LaTeBr (Pnma); a learned potential, at 300 K with vibrations, on a structure that the potential relaxed and DFT didn't; volume at 300 K with vibrations by a learned potential 29.90 Å³ per atom